a free-standing (11-20) film of 4 cation layers cut from hexagonal (P-3m1) La2O3, indexed on a 3.9 × 3.9 × 6.1 Å cell, bare
functional: r²SCAN+rVV10
remark: not checked against measurements
tensile surface stress along the 6.08 Å in-plane lattice vector (compression negative): -0.39 N/m
surface stress τ transverse to the 6.08 Å unit-cell edge (τ > 0 tensile): 1.33 N/m
magnitude of the shear component of the surface stress along the 6.08 Å axis: 0.98 N/m

the gas-phase dissociation GaMe3(NH3)⁺ → GaMe2(NH3) + CH3⁺
functional: ωB97M-V//ωB97X-D3(BJ)
remark: not checked against measurements
dissociation energy at 0 K: 5.28 eV

perovskite-type SrTiO₃ in which lanthanum replaces 1 of the strontium atoms and aluminum replaces 1 of the titanium atoms in 4 formula units, lowest arrangement found, (001) film clamped to the lattice of SrMoO3, space group P1, pseudocubic axes a ≤ b
functional: PBEsol on r²SCAN+rVV10 geometries
remark: not checked against measurements; for one orientation of the dopants
site-averaged aa component of the Ti Born effective charge tensor: 6.05 e
mean titanium dynamical effective charge along the b axis: 6.06 e
mean cc component of the Born effective charge tensor of Ti: 6.62 e
site-averaged aa component of the Al Born effective charge tensor: 3.91 e
mean aluminum dynamical effective charge along the b axis: 3.94 e
mean cc component of the Born effective charge tensor of Al: 3.98 e

glassy InGaZnO₄, O atom (bonded to 1 In, 1 Ga and 1 Zn; to 2 In and 1 Ga without the defect; 3.28 Å from the defect) at an O vacancy holding one H (charge -1; as H on metal; the missing O was bonded to 1 In and 3 Zn; nearest metals Zn at 1.7 Å, Zn at 1.9 Å, Zn at 2.6 Å, In at 3.1 Å and Ga at 3.3 Å)
functional: HSE06 on r²SCAN geometries
remark: such values missed their lab check; a learned potential made the glass; metals trap two of the electrons, and in HSE06 such forms are almost never as stable as charge +1
C_Q(¹⁷O): -4.14 MHz

neutral C atom interacting with a neutral Cu atom in vacuum, lowest state found, positive when the dipole vector (− to +) points toward Cu
functional: scalar-relativistic r²SCAN
dipole moment at a separation of 0.125 Å: -0.80 D
dipole moment at a separation of 0.15 Å: -0.40 D
dipole moment at a separation of 0.2 Å: -0.22 D
dipole moment at a separation of 0.25 Å: -0.47 D
dipole moment at a separation of 0.3 Å: -0.85 D
dipole moment at a separation of 0.35 Å: -1.27 D

gaseous InMe3(OMe2), name: (dimethyl ether)trimethylindium
functional: ωB97M-V//ωB97X-D3(BJ)
remark: not checked against measurements; the ion is at best metastable; a dipole-bound anion wouldn't show in this basis
adiabatic electron affinity (optimised anion fragmented but still loosely held together): -0.13 eV

β-Si3N4(0001) with 6.0 OH and 6.0 NH per nm², reaction N-H* + Ru(dmpd)2 → N-Ru(dmpd)* + Hdmpd (Ru(dmpd)2 = bis(2,4-dimethylpentadienyl)ruthenium), 1.50 nm² cell, gas at 10 Pa
functional: transition-state theory on optB88-vdW//r²SCAN+rVV10
remark: r2SCAN+rVV10 missed its lab check on sticking probabilities; a higher saddle may lie on the way; the slab has a lower form; with estimated vibrations
log10[k(250 °C)/s⁻¹] for the adsorbed precursor state reacting: -7.7

non-crystalline In–Ga–Zn oxide with [In]:[Ga]:[Zn] = 10:1:1, O atom (neighbours In at 2.08 Å (which has 4 O), Zn at 2.09 Å (5 O), In at 2.11 Å (5 O), In at 2.52 Å (6 O)), no defects, quench #3
functional: r²SCAN ΔSCF
remark: not checked against measurements; a learned potential made the glass
O 1s core-level shift (CLS) from the mean O binding energy in the pristine film: 0.04 eV